Calculated properties

r²SCAN predicts that AgCd$_3$Pt (Cm) has an atomic volume of 18.4 Å³/atom.
PET-OMat-S (machine-learned potential) predicts that MnInF$_3$ (Ama2) (remark: not the ground state) has an atomic volume of 21.0 Å³/atom.
EAM (force field) gives Ag$_2$Pd$_6$Pt (C2/m) an atomic volume of 15.1 Å³/atom.
r²SCAN gives Zn$_3$WZr$_4$ (P4/mmm) an atomic volume of 18.6 Å³/atom.
r²SCAN predicts that ZnRhSc$_2$ (Fm$\bar{3}$m) has an atomic volume of 17.5 Å³/atom.
HSE predicts that ZrAl$_2$PbO$_6$ (P$\bar{3}$m1) has an atomic volume of 12.2 Å³/atom.
N12 gives Cu$_8$Pd (I4/mmm) an atomic volume of 12.0 Å³/atom.
HSE gives CdLi$_2$SiTe$_3$Se (Cm) an atomic volume of 28.7 Å³/atom.